Calculated properties

- Pt3S2Se3Te in Cm, #8: rVV10 formation energy -0.37 eV/atom
- ordered HfSnS2.5Se1.5 in P3m1, #156, neutral sulfur vacancy defect (site 5 of 5), 48-atom cell: HSE06+D3(BJ) (remark: doubtful: the moment doesn't fit the electron count, so bands are partly filled on this k-mesh) calculated widest gap near the Fermi level 0.406 eV, calculated gap between filled and empty levels 0.000 eV, net spin moment of the cell 1.5 μB, largest spin moment on one atom 0.131 μB
- Cu3Pd5 in Cmmm, #65, neutral palladium vacancy defect (site 2 of 3), 32-atom cell: r2SCAN meta-GGA mean outward shift of the defect site's first shell of neighbours -0.045 Å, largest shift of a host atom 0.072 Å
- Cl6CrNaTl2 (11-20) in P-3m1, #164, 13.8 Å film: HSE06 hybrid DFT surface energy 0.08 J/m2
- Ge4Ni2Zr3 (010) in C2/m, #12, 6.0 Å film: HSE06 hybrid DFT calculated band gap 0.00 eV
- AuInTe3Zr (010) in P2_1/m, #11, 4.1 Å film: HISS calculated band gap 1.92 eV
- La5O12Sn2 in C2/m, #12, arsenic dopant on a tin site, 1 in 4: DFT (PBEsol) density of states within about 0.4 eV of the Fermi level 0.712 states/eV per atom
- CoIr2Ru (100) in I4/mmm, #139, 7.5 Å film: vdW-DF2 density of states within about 0.2 eV of the Fermi level 1.632 states/eV per atom
- Cu2GeS3TeZn in Cm, #8, neutral zinc-on-tellurium antisite defect, 32-atom cell, from the pure elements: DFT (PBEsol) formation energy 1.53 eV
- high-pressure clinoenstatite (MgO3Si) in C2/c, #15, carbon dopant on a silicon site, 8.33% C: HSE06 hybrid DFT lattice constant a 9.393 Å, lattice constant b 8.826 Å, lattice constant c 4.981 Å, mean distance from the doped site to its 4 nearest neighbours 1.417 Å, change in volume per atom -1.395 %
- Ag2Au3In (100) in Pmmn, #59, 9.6 Å film: r2SCAN meta-GGA surface energy 0.77 J/m2
- Ni7PtAl4 in Pm: TM (remark: doubtful: it includes the strain energy of another functional's geometry) energy of mixing from Ni2Al and Pt2Al in the Pnma structure -1.914 meV/atom
- AlAuScZn, (110)-oriented film, about 9 Å thick, with Cd for the outermost Zn: DFT (PBEsol) work function 4.22 eV
- Y2C in Fd-3m, (001) surface, 12.8 Å film: r²SCAN+SOC surface energy 0.92 J/m2
- TaIr in P4/mmm, (110) surface, 4.0 Å film: mBEEF (remark: doubtful: it includes the strain energy of another functional's geometry) surface energy 3.02 J/m2
- Ga4As3Sb in Pmm2, Ge substituting for As (site 1 of 2), 1 in 12: PET-MAD-S 1.6 (machine-learned potential) substitution energy 0.96 eV
- Al4AsIn2N5 in P1, #1: MACE-MPA-0 (machine-learned potential) shear modulus (Hill average) 65.69 GPa, Young's modulus (Hill average) 170.7 GPa, highest zone-centre vibration of the computed cell 710.5 cm⁻¹, energy of mixing from In6N5As and Al6N5As in the P31m structure 4.453 meV/atom, Poisson's ratio (Hill average) 0.299, Vickers hardness (empirical estimate) 9.920 GPa
- Al2Au4Sr3 in C2/m, #12, copper dopant on a gold site (3-fold site), 1 in 12: r2SCAN meta-GGA substitution energy 1.37 eV
- Cs2HgSnTe4 (100) in I-42m, #121, 13.5 Å film: HSE06 hybrid DFT electron affinity 3.75 eV
- MnRbSe2 (100) in I-4m2, #119, 7.9 Å film: r2SCAN meta-GGA work function 4.57 eV
- B4Nb3 (100) in Immm, #71, 6.3 Å film: r2SCAN meta-GGA surface energy 3.33 J/m2
- MgCu3Zn2 in P63/mmc, (10-10) surface, 10.8 Å film: HSE03 calculated band gap 0.00 eV
- H2O5V2 in C2/m, #12: MS0 net magnetic moment 0.22 μB/atom
- Ca2V2O7 in C2/m: HSE06 hybrid DFT volume 14.8 Å³/atom
- AgCaCu4 in F-43m, #216, neutral copper-on-silver antisite defect, 24-atom cell: DFT (PBEsol) density of states within about 0.4 eV of the Fermi level 0.418 states/eV per atom
- ordered Mg0.5Zn1.5SiO4 in C2, #5, neutral silicon vacancy defect, 28-atom cell: r2SCAN meta-GGA mean outward shift of the defect site's first shell of neighbours 0.224 Å, largest shift of a host atom 0.495 Å
- Au2CuZrTe4 in Fmm2: HSE06 hybrid DFT (remark: doubtful: the cells may differ in a second way, such as a distortion that only some of them made, so their differences needn't come from the stated change) density of states within about 0.4 eV of the Fermi level 0.448 states/eV per atom
- LaNaNiO6W in P2_1/m, #11, neutral oxygen vacancy defect (site 4 of 4), 40-atom cell, from the pure elements: DFT (PBEsol) (remark: doubtful) formation energy 4.07 eV
- rhombohedral BiAlO3 in R3c: HSE06 hybrid DFT calculated widest gap near the Fermi level 4.153 eV, calculated gap between filled and empty levels 4.153 eV
- Br2HK in I4/mcm, #140: HISS+SOC calculated band gap 5.84 eV
- As2CoO6 (10-11) in P-31m, #162, 9.1 Å film: r2SCAN meta-GGA (remark: not the ground state) calculated band gap 1.51 eV
- ScPt5Si in P4/mmm: r²SCAN+rVV10 calculated band gap 0.00 eV